| compound | symmetry | system | functional | result |
|---|---|---|---|---|
| CsLi2BiBr6 | R-3 | +1% equibiaxial strain in (10-10) | PBEsol | lowest optical phonon at the zone centre (negative if imaginary) 29.94 cm⁻¹; mean electronic relative permittivity 3.300; long-wavelength refractive index (mean over directions) 1.817 |
| HgB2C8N8 | P-3m1 | +1.5% equibiaxial strain in (0001) | r2SCAN+D3(BJ) | lowest optical phonon at the zone centre (negative if imaginary) 39.61 cm⁻¹ |
| MgCrBr6 | R-3 | - | HSE06 | lowest optical phonon at the zone centre (negative if imaginary) 48.90 cm⁻¹ |
| Ti4MoWAl6 | C2/m | +1.6% [010] uniaxial strain | PET-OMat-S (machine-learned potential) | lowest optical phonon at the zone centre (negative if imaginary) 111.4 cm⁻¹ |